Simulation summary

At the PBEsol level, a bismuth atom occupying a tellurium lattice site (site 2 of 2) in BaAg2Te2 [Pnma] (1 of 16 replaced) shows a calculated widest DOS gap near the Fermi level EF of 0.492 eV and a calculated HOMO-LUMO energy gap ΔEHL of 0.000 eV.

At the r2SCAN+rVV10 level, LiTl2GaF6 [P-3m1] shows a calculated widest DOS gap near the Fermi level EF of 5.210 eV and a calculated HOMO-LUMO energy gap ΔEHL of 5.210 eV.